{"formula": "otherwise H-covered Si(001)-(2×1) with SB steps (rebonded)", "case": "reaction SbH3(g) → SbH2* + H* (dissociative adsorption) at the two atoms of the upper terrace's last dimer (bare Si and bare Si), 4.73 nm² cell", "xc": "HSE06-D3(BJ)//r²SCAN+rVV10 with a ωB97M-V cluster correction", "remark": "not checked against measurements", "binding energy before reaction (negative if bound) [eV]": -0.36, "reaction energy relative to the separated reactants [eV]": -2.76}
{"formula": "amorphous SiO2 with a surface OH density of 4.1 nm⁻²", "case": "etch step (*O)3SiF + CF4(g) → (*O)2SiF2 + *OCF3 (CF4 breaking the Si-O back bond), at the Si that starts bonded to F at 1.58, O at 1.60, O at 1.61 and O at 1.63 Å, whose 1.63 Å bond breaks, 1.45 nm² cell", "xc": "rev-vdW-DF2//r²SCAN+rVV10", "remark": "not checked against measurements; one patch of a glass that a learned potential made; one site of one small amorphous model; the reference surface relaxed to a lower form; the surface is metastable, as it has a lower form", "binding energy of the reactant to the surface (negative if bound) [eV]": -0.28, "reaction energy from separated reactants to product [eV]": -1.40}
{"formula": "(110) face of InP with no preadsorbed species", "case": "etch step *PH + HCl(g) → Cl (on 1 In) + *PH-H (HCl splitting its H-Cl bond; once the site has reacted with 1 HCl), 1.47 nm² cell", "xc": "RPBE//r²SCAN+rVV10", "remark": "not checked against measurements", "binding energy of the reactant to the surface (negative if bound) [eV]": -0.32, "reaction energy from separated reactants to product [eV]": -0.11}
{"formula": "AlN(10-10) surface without adsorbates", "case": "reaction WF6 → WF5* + F* (dissociative adsorption), 0.93 nm² cell", "xc": "RPBE//r²SCAN+rVV10", "remark": "not checked against measurements", "binding energy before reaction (negative if bound) [eV]": -2.30}